Relaxed structures from a DFT study of the Pd adatom on Si-terminated MnP-type PdSi(001)

They can include metastable forms and reference structures, such as a clean host or a free molecule. Learned potentials proposed many of the starting structures, and made any amorphous part.

A slab (Pd73Si84), relaxed in r2SCAN with the first 72 atoms held:
157
Lattice="10.3501 -11.1664 0 10.3501 11.1664 0 0 0 24" pbc="T T F"
Si 7.763 -6.566 6.5
Si 11.213 -6.566 6.5
Si 4.313 -0.982 6.5
Si 7.763 -0.982 6.5
Si 11.213 -0.982 6.5
Si 14.663 -0.982 6.5
Si 18.113 -0.982 6.5
Si 4.313 4.601 6.5
Si 7.763 4.601 6.5
Si 11.213 4.601 6.5
Si 14.663 4.601 6.5
Si 11.213 10.184 6.5
Pd 9.488 -8.358 7.228
Pd 12.938 -8.358 7.228
Pd 2.587 -2.775 7.228
Pd 6.038 -2.775 7.228
Pd 9.488 -2.775 7.228
Pd 12.938 -2.775 7.228
Pd 16.388 -2.775 7.228
Pd 6.038 2.808 7.228
Pd 9.488 2.808 7.228
Pd 12.938 2.808 7.228
Pd 16.388 2.808 7.228
Pd 9.488 8.391 7.228
Pd 6.038 -5.567 7.951
Pd 9.488 -5.567 7.951
Pd 12.938 -5.567 7.951
Pd 2.587 0.016 7.951
Pd 6.038 0.016 7.951
Pd 9.488 0.016 7.951
Pd 12.938 0.017 7.951
Pd 16.388 0.017 7.951
Pd 19.838 0.017 7.951
Pd 6.038 5.6 7.951
Pd 9.488 5.6 7.951
Pd 12.938 5.6 7.951
Si 11.213 -9.357 8.679
Si 4.313 -3.774 8.679
Si 7.763 -3.774 8.679
Si 11.213 -3.774 8.679
Si 14.663 -3.774 8.679
Si 4.313 1.809 8.679
Si 7.763 1.809 8.679
Si 11.213 1.809 8.679
Si 14.663 1.809 8.679
Si 18.113 1.809 8.679
Si 7.763 7.393 8.679
Si 11.213 7.393 8.679
Si 9.488 -7.393 9.565
Si 12.938 -7.393 9.565
Si 2.587 -1.809 9.565
Si 6.038 -1.809 9.565
Si 9.488 -1.809 9.565
Si 12.938 -1.809 9.565
Si 16.388 -1.809 9.565
Si 6.038 3.774 9.565
Si 9.488 3.774 9.565
Si 12.938 3.774 9.565
Si 16.388 3.774 9.565
Si 9.488 9.357 9.565
Pd 7.763 -5.6 10.294
Pd 11.213 -5.6 10.294
Pd 14.663 -5.6 10.294
Pd 0.863 -0.016 10.294
Pd 4.313 -0.017 10.294
Pd 7.763 -0.016 10.294
Pd 11.213 -0.017 10.294
Pd 14.663 -0.017 10.294
Pd 18.113 -0.017 10.294
Pd 7.763 5.567 10.294
Pd 11.213 5.567 10.294
Pd 14.663 5.567 10.294
Pd 11.224 -2.801 10.938
Pd 14.655 2.791 10.924
Pd 11.189 -8.389 10.96
Pd 4.315 -2.827 10.986
Pd 7.762 -2.793 11.028
Pd 14.654 -2.812 11.012
Pd 4.318 2.743 10.961
Pd 7.739 2.783 10.963
Pd 11.243 2.758 10.967
Pd 18.117 2.765 10.973
Pd 7.76 8.343 10.986
Pd 11.231 8.364 11.02
Si 9.49 -10.185 11.741
Si 12.913 -4.587 11.748
Si 2.561 0.958 11.721
Si 12.973 0.984 11.743
Si 6.053 -4.616 11.81
Si 9.512 -4.594 11.771
Si 6.06 0.929 11.807
Si 9.448 0.929 11.756
Si 16.376 0.956 11.764
Si 6.06 6.486 11.826
Si 9.481 6.573 11.758
Si 12.941 6.567 11.793
Si 7.77 -6.659 12.649
Si 4.271 -0.983 12.587
Si 4.324 4.477 12.614
Si 11.257 4.528 12.568
Si 11.189 -6.534 12.665
Si 14.699 -1.047 12.698
Si 18.116 -1.04 12.673
Si 11.22 -0.889 12.659
Si 11.133 10.134 12.734
Si 7.66 -1.05 12.808
Si 7.739 4.616 12.788
Si 14.636 4.729 12.762
Pd 12.87 -8.347 13.219
Pd 9.706 -2.719 13.247
Pd 9.447 2.798 13.195
Pd 13.063 2.87 13.244
Pd 16.24 2.883 13.171
Pd 9.5 -8.325 13.314
Pd 16.465 -2.822 13.316
Pd 12.766 -2.71 13.289
Pd 6.078 2.816 13.272
Pd 9.456 8.389 13.325
Pd 5.961 -2.792 13.382
Pd 2.724 -2.723 13.354
Pd 13.084 -5.607 13.998
Pd 19.712 0.147 14.011
Pd 9.648 5.525 14.037
Pd 9.356 -5.57 14.076
Pd 16.458 -0.017 14.072
Pd 2.547 0.089 14.083
Pd 13.053 0.125 14.128
Pd 6.253 -5.578 14.191
Pd 5.696 0.031 14.164
Pd 9.379 0.037 14.176
Pd 5.843 5.445 14.229
Pd 12.644 5.69 14.191
Si 14.6 -3.799 14.555
Si 11.232 1.696 14.564
Si 7.871 -3.692 14.697
Si 17.952 1.847 14.729
Si 11.186 -9.505 14.874
Si 4.311 -4.366 14.967
Si 4.162 1.962 14.956
Si 11.216 7.565 14.979
Si 8.129 1.946 15.184
Si 4.506 -1.994 15.316
Si 14.187 2.095 15.369
Si 8.909 7.334 15.453
Si 12.677 -7.607 15.603
Si 10.074 -7.466 15.641
Si 11.356 -3.294 15.564
Si 9.333 -2.01 15.59
Si 13.278 -1.82 15.586
Si 16.325 3.414 15.552
Si 9.877 3.613 15.573
Si 12.372 3.677 15.616
Si 16.925 -3.904 15.707
Si 15.752 -1.865 15.686
Si 2.201 -1.7 15.685
Si 6.113 3.237 15.667
Pd 11.398 -5.616 16.119

A slab (Pd73Si84), relaxed in r2SCAN with the first 72 atoms held:
157
Lattice="10.3501 -11.1664 0 10.3501 11.1664 0 0 0 24" pbc="T T F"
Si 7.763 -6.566 6.5
Si 11.213 -6.566 6.5
Si 4.313 -0.982 6.5
Si 7.763 -0.982 6.5
Si 11.213 -0.982 6.5
Si 14.663 -0.982 6.5
Si 18.113 -0.982 6.5
Si 4.313 4.601 6.5
Si 7.763 4.601 6.5
Si 11.213 4.601 6.5
Si 14.663 4.601 6.5
Si 11.213 10.184 6.5
Pd 9.488 -8.358 7.228
Pd 12.938 -8.358 7.228
Pd 2.587 -2.775 7.228
Pd 6.038 -2.775 7.228
Pd 9.488 -2.775 7.228
Pd 12.938 -2.775 7.228
Pd 16.388 -2.775 7.228
Pd 6.038 2.808 7.228
Pd 9.488 2.808 7.228
Pd 12.938 2.808 7.228
Pd 16.388 2.808 7.228
Pd 9.488 8.391 7.228
Pd 6.038 -5.567 7.951
Pd 9.488 -5.567 7.951
Pd 12.938 -5.567 7.951
Pd 2.587 0.016 7.951
Pd 6.038 0.016 7.951
Pd 9.488 0.016 7.951
Pd 12.938 0.017 7.951
Pd 16.388 0.017 7.951
Pd 19.838 0.017 7.951
Pd 6.038 5.6 7.951
Pd 9.488 5.6 7.951
Pd 12.938 5.6 7.951
Si 11.213 -9.357 8.679
Si 4.313 -3.774 8.679
Si 7.763 -3.774 8.679
Si 11.213 -3.774 8.679
Si 14.663 -3.774 8.679
Si 4.313 1.809 8.679
Si 7.763 1.809 8.679
Si 11.213 1.809 8.679
Si 14.663 1.809 8.679
Si 18.113 1.809 8.679
Si 7.763 7.393 8.679
Si 11.213 7.393 8.679
Si 9.488 -7.393 9.565
Si 12.938 -7.393 9.565
Si 2.587 -1.809 9.565
Si 6.038 -1.809 9.565
Si 9.488 -1.809 9.565
Si 12.938 -1.809 9.565
Si 16.388 -1.809 9.565
Si 6.038 3.774 9.565
Si 9.488 3.774 9.565
Si 12.938 3.774 9.565
Si 16.388 3.774 9.565
Si 9.488 9.357 9.565
Pd 7.763 -5.6 10.294
Pd 11.213 -5.6 10.294
Pd 14.663 -5.6 10.294
Pd 0.863 -0.016 10.294
Pd 4.313 -0.017 10.294
Pd 7.763 -0.016 10.294
Pd 11.213 -0.017 10.294
Pd 14.663 -0.017 10.294
Pd 18.113 -0.017 10.294
Pd 7.763 5.567 10.294
Pd 11.213 5.567 10.294
Pd 14.663 5.567 10.294
Pd 11.2 -8.419 10.94
Pd 7.787 2.754 10.92
Pd 11.213 2.768 10.948
Pd 14.656 2.758 10.93
Pd 7.797 -8.38 10.972
Pd 4.343 -2.764 11.033
Pd 7.776 -2.819 10.978
Pd 11.221 -2.795 11.037
Pd 14.638 -2.814 10.961
Pd 18.077 -2.807 10.992
Pd 4.297 2.765 10.975
Pd 11.192 8.374 10.971
Si 9.512 0.972 11.739
Si 12.931 0.972 11.735
Si 9.469 -10.204 11.779
Si 6.049 -4.615 11.806
Si 9.48 -4.631 11.797
Si 12.959 -4.572 11.757
Si 6.028 0.915 11.804
Si 16.385 0.952 11.777
Si 6.017 6.48 11.768
Si 9.493 6.534 11.759
Si 12.932 6.546 11.755
Si 2.611 0.906 11.852
Si 11.203 -6.592 12.54
Si 7.909 -0.956 12.627
Si 7.771 4.574 12.615
Si 14.654 4.567 12.605
Si 14.596 -0.982 12.7
Si 17.969 -1.045 12.68
Si 4.264 4.481 12.74
Si 11.222 4.561 12.673
Si 7.824 -6.564 12.761
Si 11.382 -1.148 12.812
Si 11.174 10.245 12.752
Si 4.453 -0.989 12.851
Pd 6.131 2.849 13.165
Pd 9.446 2.879 13.188
Pd 12.959 2.902 13.18
Pd 16.38 2.892 13.153
Pd 12.811 8.393 13.227
Pd 12.798 -8.365 13.279
Pd 9.577 -8.302 13.274
Pd 9.368 -2.757 13.339
Pd 16.224 -2.83 13.261
Pd 9.493 8.358 13.26
Pd 6.162 -2.8 13.373
Pd 13.154 -2.838 13.475
Pd 12.798 -5.6 13.971
Pd 12.952 0.205 14.034
Pd 16.256 -0.031 14.136
Pd 9.806 0.126 14.095
Pd 6.026 5.531 14.145
Pd 5.928 -5.597 14.17
Pd 9.755 -5.497 14.155
Pd 6.41 0.005 14.185
Pd 19.521 0.159 14.161
Pd 9.48 5.551 14.155
Pd 13.005 5.559 14.158
Pd 2.827 0.207 14.332
Si 7.714 7.266 14.62
Si 4.265 -3.779 14.699
Si 11.251 7.216 14.836
Si 11.122 -9.716 14.856
Si 7.81 -4.272 14.943
Si 11.181 1.981 14.924
Si 11.334 -3.671 15.006
Si 14.954 1.885 15.021
Si 7.499 2.026 15.108
Si 14.88 -3.944 15.182
Pd 11.089 9.565 15.249
Si 7.684 -1.894 15.292
Si 8.387 -8.97 15.417
Si 3.597 2.351 15.378
Si 18.983 -1.777 15.543
Si 5.664 3.497 15.479
Si 16.7 3.47 15.49
Si 10.288 -7.597 15.65
Si 16.503 -2.043 15.64
Si 3.101 -1.89 15.586
Si 10.037 -1.72 15.625
Si 13.094 3.274 15.561
Si 9.38 3.402 15.571
Si 12.556 -7.025 16.052
Si 12.968 -4.699 16.406

A slab (Pd73Si84), relaxed in r2SCAN with the first 72 atoms held:
157
Lattice="10.3501 -11.1664 0 10.3501 11.1664 0 0 0 24" pbc="T T F"
Si 7.763 -6.566 6.5
Si 11.213 -6.566 6.5
Si 4.313 -0.982 6.5
Si 7.763 -0.982 6.5
Si 11.213 -0.982 6.5
Si 14.663 -0.982 6.5
Si 18.113 -0.982 6.5
Si 4.313 4.601 6.5
Si 7.763 4.601 6.5
Si 11.213 4.601 6.5
Si 14.663 4.601 6.5
Si 11.213 10.184 6.5
Pd 9.488 -8.358 7.228
Pd 12.938 -8.358 7.228
Pd 2.587 -2.775 7.228
Pd 6.038 -2.775 7.228
Pd 9.488 -2.775 7.228
Pd 12.938 -2.775 7.228
Pd 16.388 -2.775 7.228
Pd 6.038 2.808 7.228
Pd 9.488 2.808 7.228
Pd 12.938 2.808 7.228
Pd 16.388 2.808 7.228
Pd 9.488 8.391 7.228
Pd 6.038 -5.567 7.951
Pd 9.488 -5.567 7.951
Pd 12.938 -5.567 7.951
Pd 2.587 0.016 7.951
Pd 6.038 0.016 7.951
Pd 9.488 0.016 7.951
Pd 12.938 0.017 7.951
Pd 16.388 0.017 7.951
Pd 19.838 0.017 7.951
Pd 6.038 5.6 7.951
Pd 9.488 5.6 7.951
Pd 12.938 5.6 7.951
Si 11.213 -9.357 8.679
Si 4.313 -3.774 8.679
Si 7.763 -3.774 8.679
Si 11.213 -3.774 8.679
Si 14.663 -3.774 8.679
Si 4.313 1.809 8.679
Si 7.763 1.809 8.679
Si 11.213 1.809 8.679
Si 14.663 1.809 8.679
Si 18.113 1.809 8.679
Si 7.763 7.393 8.679
Si 11.213 7.393 8.679
Si 9.488 -7.393 9.565
Si 12.938 -7.393 9.565
Si 2.587 -1.809 9.565
Si 6.038 -1.809 9.565
Si 9.488 -1.809 9.565
Si 12.938 -1.809 9.565
Si 16.388 -1.809 9.565
Si 6.038 3.774 9.565
Si 9.488 3.774 9.565
Si 12.938 3.774 9.565
Si 16.388 3.774 9.565
Si 9.488 9.357 9.565
Pd 7.763 -5.6 10.294
Pd 11.213 -5.6 10.294
Pd 14.663 -5.6 10.294
Pd 0.863 -0.016 10.294
Pd 4.313 -0.017 10.294
Pd 7.763 -0.016 10.294
Pd 11.213 -0.017 10.294
Pd 14.663 -0.017 10.294
Pd 18.113 -0.017 10.294
Pd 7.763 5.567 10.294
Pd 11.213 5.567 10.294
Pd 14.663 5.567 10.294
Pd 14.665 -2.802 10.9
Pd 7.759 2.786 10.933
Pd 18.128 2.767 10.907
Pd 11.216 -8.372 10.979
Pd 4.317 -2.801 10.999
Pd 7.752 -2.823 10.968
Pd 11.183 -2.817 11.003
Pd 4.343 2.766 10.989
Pd 11.171 2.765 10.985
Pd 14.655 2.755 10.978
Pd 7.777 8.356 10.987
Pd 11.229 8.376 10.978
Si 16.382 -4.598 11.746
Si 9.486 -10.189 11.754
Si 6.025 -4.674 11.79
Si 9.507 -4.649 11.829
Si 12.933 -4.62 11.774
Si 6.048 0.945 11.768
Si 12.931 0.939 11.799
Si 16.398 0.931 11.782
Si 2.584 0.974 11.767
Si 9.48 0.953 11.759
Si 12.94 6.533 11.773
Si 9.487 6.561 11.783
Si 7.737 -0.991 12.62
Si 4.37 4.546 12.645
Si 7.784 -6.579 12.654
Si 11.268 -6.552 12.746
Si 11.15 -1.11 12.747
Si 18.134 -1.058 12.676
Si 4.347 -1.026 12.739
Si 0.851 -0.916 12.688
Si 14.684 -0.918 12.696
Si 11.132 4.547 12.659
Si 14.625 4.513 12.673
Si 7.728 4.702 12.671
Pd 9.426 -8.277 13.187
Pd 13.083 -2.703 13.175
Pd 16.26 -2.701 13.18
Pd 9.309 2.842 13.249
Pd 16.503 2.831 13.17
Pd 12.938 -8.314 13.263
Pd 6.081 -2.842 13.289
Pd 9.332 -2.773 13.324
Pd 6.218 2.831 13.262
Pd 12.9 2.818 13.258
Pd 9.578 8.447 13.272
Pd 12.916 8.382 13.286
Pd 13.179 -5.543 14.113
Pd 9.409 0.048 14.147
Pd 16.58 -0.037 14.126
Pd 6.137 0.061 14.137
Pd 19.698 0.082 14.102
Pd 5.917 5.637 14.091
Pd 12.84 5.567 14.143
Pd 5.969 -5.723 14.163
Pd 9.536 -5.613 14.232
Pd 12.863 -0.075 14.185
Pd 2.556 0.132 14.164
Pd 9.456 5.635 14.168
Si 4.392 1.747 14.585
Si 11.149 1.679 14.62
Si 4.285 -4.061 14.799
Si 11.188 7.292 14.845
Si 7.687 -4.078 14.914
Si 14.69 -3.724 14.982
Si 18.122 1.836 14.976
Si 7.821 1.974 15.201
Pd 4.332 -1.791 15.33
Si 11.852 -9.116 15.413
Si 10.558 -3.644 15.369
Si 13.907 1.85 15.416
Si 8.46 7.547 15.369
Si 9.716 -7.921 15.521
Si 12.682 -2.416 15.497
Si 16.687 -2.401 15.502
Si 16.046 3.085 15.475
Si 1.957 -1.776 15.638
Si 5.799 3.617 15.612
Si 9.748 3.592 15.6
Si 13.585 -7.497 15.674
Si 6.68 -2.035 15.711
Si 9.045 -1.837 15.697
Si 12.287 3.591 15.68
Si 9.901 9.407 15.673

A slab (Pd73Si84), relaxed in r2SCAN with the first 72 atoms held:
157
Lattice="10.3501 -11.1664 0 10.3501 11.1664 0 0 0 24" pbc="T T F"
Si 7.763 -6.566 6.5
Si 11.213 -6.566 6.5
Si 4.313 -0.982 6.5
Si 7.763 -0.982 6.5
Si 11.213 -0.982 6.5
Si 14.663 -0.982 6.5
Si 18.113 -0.982 6.5
Si 4.313 4.601 6.5
Si 7.763 4.601 6.5
Si 11.213 4.601 6.5
Si 14.663 4.601 6.5
Si 11.213 10.184 6.5
Pd 9.488 -8.358 7.228
Pd 12.938 -8.358 7.228
Pd 2.587 -2.775 7.228
Pd 6.038 -2.775 7.228
Pd 9.488 -2.775 7.228
Pd 12.938 -2.775 7.228
Pd 16.388 -2.775 7.228
Pd 6.038 2.808 7.228
Pd 9.488 2.808 7.228
Pd 12.938 2.808 7.228
Pd 16.388 2.808 7.228
Pd 9.488 8.391 7.228
Pd 6.038 -5.567 7.951
Pd 9.488 -5.567 7.951
Pd 12.938 -5.567 7.951
Pd 2.587 0.016 7.951
Pd 6.038 0.016 7.951
Pd 9.488 0.016 7.951
Pd 12.938 0.017 7.951
Pd 16.388 0.017 7.951
Pd 19.838 0.017 7.951
Pd 6.038 5.6 7.951
Pd 9.488 5.6 7.951
Pd 12.938 5.6 7.951
Si 11.213 -9.357 8.679
Si 4.313 -3.774 8.679
Si 7.763 -3.774 8.679
Si 11.213 -3.774 8.679
Si 14.663 -3.774 8.679
Si 4.313 1.809 8.679
Si 7.763 1.809 8.679
Si 11.213 1.809 8.679
Si 14.663 1.809 8.679
Si 18.113 1.809 8.679
Si 7.763 7.393 8.679
Si 11.213 7.393 8.679
Si 9.488 -7.393 9.565
Si 12.938 -7.393 9.565
Si 2.587 -1.809 9.565
Si 6.038 -1.809 9.565
Si 9.488 -1.809 9.565
Si 12.938 -1.809 9.565
Si 16.388 -1.809 9.565
Si 6.038 3.774 9.565
Si 9.488 3.774 9.565
Si 12.938 3.774 9.565
Si 16.388 3.774 9.565
Si 9.488 9.357 9.565
Pd 7.763 -5.6 10.294
Pd 11.213 -5.6 10.294
Pd 14.663 -5.6 10.294
Pd 0.863 -0.016 10.294
Pd 4.313 -0.017 10.294
Pd 7.763 -0.016 10.294
Pd 11.213 -0.017 10.294
Pd 14.663 -0.017 10.294
Pd 18.113 -0.017 10.294
Pd 7.763 5.567 10.294
Pd 11.213 5.567 10.294
Pd 14.663 5.567 10.294
Pd 4.327 -2.817 10.907
Pd 11.222 2.791 10.925
Pd 11.231 -8.401 11.005
Pd 7.791 -2.818 10.962
Pd 11.225 -2.809 10.956
Pd 14.672 -2.821 10.969
Pd 18.049 -2.814 11.015
Pd 4.317 2.766 10.98
Pd 7.758 2.769 11.004
Pd 14.678 2.777 10.998
Pd 18.095 2.787 10.953
Pd 11.219 8.361 10.966
Si 12.928 -4.637 11.734
Si 9.498 0.98 11.746
Si 12.924 0.979 11.746
Si 12.933 6.571 11.734
Si 9.469 -10.201 11.789
Si 6.053 -4.636 11.754
Si 9.491 -4.622 11.771
Si 16.361 -4.614 11.821
Si 2.59 0.918 11.823
Si 6.04 0.952 11.791
Si 16.414 0.958 11.78
Si 9.477 6.531 11.788
Si 7.837 -1.036 12.641
Si 14.599 -0.975 12.64
Si 7.73 -6.502 12.717
Si 18.005 -1.075 12.747
Si 4.388 -0.994 12.65
Si 11.221 -0.956 12.652
Si 7.817 4.445 12.737
Si 4.318 4.607 12.685
Si 14.68 4.557 12.651
Si 11.251 4.717 12.693
Si 11.24 10.146 12.69
Si 11.151 -6.744 12.768
Pd 9.312 -8.318 13.234
Pd 2.699 -2.709 13.171
Pd 6.006 -2.727 13.16
Pd 9.547 -2.708 13.24
Pd 12.938 -2.718 13.198
Pd 9.704 2.849 13.229
Pd 12.834 2.875 13.214
Pd 9.506 8.416 13.23
Pd 16.504 2.827 13.298
Pd 2.784 2.744 13.359
Pd 5.952 2.747 13.384
Pd 16.061 -2.82 13.482
Pd 5.869 -5.523 14.106
Pd 12.862 -5.5 14.102
Pd 9.482 -5.449 14.082
Pd 19.799 -0.01 14.12
Pd 9.466 0.057 14.085
Pd 12.908 0.103 14.144
Pd 6.163 5.5 14.077
Pd 13.11 5.681 14.071
Pd 2.648 -0.116 14.23
Pd 6.223 -0.086 14.161
Pd 16.285 -0.011 14.165
Pd 9.463 5.548 14.21
Si 14.635 1.813 14.565
Si 7.733 7.31 14.603
Si 7.839 1.821 14.715
Si 11.198 -3.825 14.765
Si 4.376 -3.694 14.956
Si 4.437 1.436 14.988
Si 11.307 -9.891 15.116
Pd 11.18 -7.558 15.217
Si 14.152 -3.64 15.152
Si 11.531 2.014 15.25
Si 8.453 -3.623 15.424
Si 10.614 7.495 15.352
Si 9.138 -8.977 15.516
Si 2.374 -2.437 15.507
Si 6.378 -2.313 15.474
Si 13.52 -7.236 15.588
Si 12.501 -1.863 15.613
Si 17.137 1.794 15.611
Si 9.476 3.344 15.609
Si 13.281 3.719 15.599
Si 8.984 9.198 15.611
Si 16.887 -1.885 15.695
Si 10 -1.827 15.66
Si 15.775 3.734 15.696
Si 5.427 3.414 15.869

A slab (Pd73Si84), relaxed in r2SCAN with the first 72 atoms held:
157
Lattice="10.3501 -11.1664 0 10.3501 11.1664 0 0 0 24" pbc="T T F"
Si 7.763 -6.566 6.5
Si 11.213 -6.566 6.5
Si 4.313 -0.982 6.5
Si 7.763 -0.982 6.5
Si 11.213 -0.982 6.5
Si 14.663 -0.982 6.5
Si 18.113 -0.982 6.5
Si 4.313 4.601 6.5
Si 7.763 4.601 6.5
Si 11.213 4.601 6.5
Si 14.663 4.601 6.5
Si 11.213 10.184 6.5
Pd 9.488 -8.358 7.228
Pd 12.938 -8.358 7.228
Pd 2.587 -2.775 7.228
Pd 6.038 -2.775 7.228
Pd 9.488 -2.775 7.228
Pd 12.938 -2.775 7.228
Pd 16.388 -2.775 7.228
Pd 6.038 2.808 7.228
Pd 9.488 2.808 7.228
Pd 12.938 2.808 7.228
Pd 16.388 2.808 7.228
Pd 9.488 8.391 7.228
Pd 6.038 -5.567 7.951
Pd 9.488 -5.567 7.951
Pd 12.938 -5.567 7.951
Pd 2.587 0.016 7.951
Pd 6.038 0.016 7.951
Pd 9.488 0.016 7.951
Pd 12.938 0.017 7.951
Pd 16.388 0.017 7.951
Pd 19.838 0.017 7.951
Pd 6.038 5.6 7.951
Pd 9.488 5.6 7.951
Pd 12.938 5.6 7.951
Si 11.213 -9.357 8.679
Si 4.313 -3.774 8.679
Si 7.763 -3.774 8.679
Si 11.213 -3.774 8.679
Si 14.663 -3.774 8.679
Si 4.313 1.809 8.679
Si 7.763 1.809 8.679
Si 11.213 1.809 8.679
Si 14.663 1.809 8.679
Si 18.113 1.809 8.679
Si 7.763 7.393 8.679
Si 11.213 7.393 8.679
Si 9.488 -7.393 9.565
Si 12.938 -7.393 9.565
Si 2.587 -1.809 9.565
Si 6.038 -1.809 9.565
Si 9.488 -1.809 9.565
Si 12.938 -1.809 9.565
Si 16.388 -1.809 9.565
Si 6.038 3.774 9.565
Si 9.488 3.774 9.565
Si 12.938 3.774 9.565
Si 16.388 3.774 9.565
Si 9.488 9.357 9.565
Pd 7.763 -5.6 10.294
Pd 11.213 -5.6 10.294
Pd 14.663 -5.6 10.294
Pd 0.863 -0.016 10.294
Pd 4.313 -0.017 10.294
Pd 7.763 -0.016 10.294
Pd 11.213 -0.017 10.294
Pd 14.663 -0.017 10.294
Pd 18.113 -0.017 10.294
Pd 7.763 5.567 10.294
Pd 11.213 5.567 10.294
Pd 14.663 5.567 10.294
Pd 7.764 -2.797 10.918
Pd 14.638 -2.802 10.927
Pd 11.224 2.792 10.938
Pd 7.797 -8.391 10.977
Pd 11.23 -8.408 11.021
Pd 4.366 -2.842 10.953
Pd 11.225 -2.809 10.975
Pd 18.084 -2.806 10.963
Pd 4.305 2.781 10.965
Pd 7.733 2.779 10.964
Pd 14.664 2.789 10.96
Pd 11.206 8.36 10.972
Si 9.477 -4.567 11.723
Si 16.36 -4.613 11.741
Si 9.493 1.02 11.712
Si 9.502 -10.201 11.84
Si 6.06 -4.665 11.785
Si 2.588 0.902 11.778
Si 6.045 0.936 11.799
Si 16.386 0.942 11.76
Si 12.918 0.97 11.765
Si 9.477 6.538 11.776
Si 12.94 6.514 11.753
Si 12.869 -4.769 11.976
Si 4.452 -1.111 12.646
Si 11.333 -6.661 12.738
Si 7.821 -6.592 12.705
Si 11.189 -1.069 12.718
Si 18.019 -1.041 12.697
Si 7.827 -0.896 12.667
Si 14.575 -0.914 12.684
Si 7.722 4.577 12.651
Si 11.185 4.643 12.723
Si 14.697 4.567 12.713
Si 11.209 10.111 12.735
Si 14.542 -6.511 12.751
Pd 2.658 -2.807 13.194
Pd 6.201 -2.753 13.215
Pd 9.346 -2.682 13.218
Pd 13.023 -2.732 13.241
Pd 16.232 -2.703 13.189
Pd 5.947 2.844 13.243
Pd 16.428 2.837 13.194
Pd 9.503 2.943 13.154
Pd 12.905 2.886 13.195
Pd 9.444 8.43 13.209
Pd 9.457 -8.349 13.348
Pd 2.791 2.66 13.338
Pd 9.498 -5.425 14.004
Pd 9.614 0.197 13.967
Pd 2.731 -0.213 14.125
Pd 19.706 -0.073 14.147
Pd 6.13 5.643 14.083
Pd 9.342 5.609 14.146
Pd 6.064 -5.595 14.182
Pd 16.319 0.03 14.172
Pd 12.764 0.127 14.166
Pd 12.961 5.608 14.159
Pd 6.13 -0.062 14.253
Si 12.046 -4.76 14.492
Si 4.403 1.527 14.822
Si 4.498 -3.734 14.91
Si 14.651 1.921 14.918
Si 11.233 7.372 14.931
Si 7.575 7.493 14.863
Si 18.073 1.723 14.973
Si 11.112 1.976 14.97
Pd 11.471 -7.16 15.094
Si 8.008 -3.772 15.089
Si 10.351 -3.281 15.344
Si 7.143 1.978 15.301
Pd 14.002 -5.847 15.362
Si 14.225 -3.443 15.369
Si 1.653 1.452 15.437
Si 16.19 -2.089 15.54
Si 9.152 3.302 15.497
Si 2.662 -2.323 15.583
Si 6.294 -2.206 15.604
Si 12.365 -1.934 15.554
Si 16.467 3.433 15.567
Si 12.88 3.49 15.556
Si 5.549 3.739 15.598
Si 9.421 8.839 15.6
Si 9.845 -8.9 15.777
Si 3.194 3.076 16.211
